Calculated properties

the study of doping limits (r2SCAN, against HSE06's band edges) predicts that Mg2PN3 (Cmc2_1) has an n-type Fermi-level pinning position below the conduction band edge of 1.31 eV and a p-type doping limit relative to the valence band maximum of -0.01 eV.

the study of doping limits (r2SCAN, against HSE06's band edges) gives LuAl3C3 (lutetium aluminum carbide) (P6_3/mmc) an n-type Fermi-level pinning position below the conduction band edge of -1.04 eV, a p-type doping limit relative to the valence band maximum of -0.20 eV and a doping limit (lesser of n-type and p-type) of -1.04 eV.

the study of doping limits (r2SCAN, against HSE06's band edges) gives Ba2Zn(PO4)2 (C2/m) an n-type Fermi-level pinning position below the conduction band edge of 0.90 eV.

the study of doping limits (r2SCAN, against HSE06's band edges) predicts that Li2Ti3O7 (P21/m) has an n-type Fermi-level pinning position below the conduction band edge of 0.40 eV and a p-type doping limit relative to the valence band maximum of 2.31 eV.